Calculated properties

- rutile SnO2 (P42/mnm), (100) surface, 9.7 Å film: revPBE+D3(BJ) electron affinity (EA) 6.41 eV [observed: SnO2 (P42/mnm): electron affinity 4.8 eV]